a Ga vacancy near the interface of Al2O3 on GaN(0001) (0.8 Å into the GaN from interface 1, the Ga face, (0001), of GaN against Al2O3, at a site bonded to 3 N + 1 O) was studied in r²SCAN (remark: one site in one model; a metastable level in HSE06; the defect moves or rebonds away from this site; includes a wider rearrangement of the stack; not converged with the cell's size; the same calculation in HSE06 missed its lab check), where its Fermi level position above the GaN VBM where the stable charge state changes between +2 and +1 equals 1.44 eV and its Fermi level position above the GaN VBM where the stable charge state changes between +2 and -1 equals 1.02 eV.